According to r2SCAN, TaFeB3 in Cmcm has a Fe-site μ_spin magnitude (incl. SOC) of 1.70 μ_B.